Computed values

crystal, space group, system, functional, calculated absorber band gap in the cell [eV]
As16B2Be3Ga8GeSi2, P-4, "light: sun, lifetime: 1, gap: G0W0, bands: semilocal", "G0W0@r²SCAN, with r²SCAN's spin-orbit correction", 1.65